Simulation summary

Compound & Space group & Theory & Calculated band gap [eV] \\
\hline
AcScUO6 & P-31c & hybrid DFT (HSE06) & 3.97 \\
MnRhSe2 & Pmm2 & hybrid DFT (HSE06) & 0.00 \\
lanthanum chloromolybdate & C2/m & hybrid DFT (HSE06) & 4.14 \\
SrMgAu2Al2 & P-3m1 & DFT (r2SCAN) & 0.00 \\